First-principles data

Within HSEsol, ScHF2 (P4/mmm, No. 123) is found to have a theoretical direct gap E_g,dir of 4.699 eV.
SnGe3TeSe3 (Pm) (+2.4% biaxial strain in the (001) plane) was studied in optB86b-vdW, where its theoretical direct gap E_g,dir equals 0.757 eV.
ordered Mg0.4Zn0.6S0.8Se0.2 (R3m, No. 160) was studied in DFT (PBEsol), where its theoretical direct gap E_g,dir equals 1.677 eV.
Experimentally, GaAs (F-43m) has a band gap of 1.42 eV (sphalerite, 298 K). Within HSE06 hybrid DFT, zinc-blende GaAs (F-43m) is found to have a theoretical direct gap E_g,dir of 1.269 eV.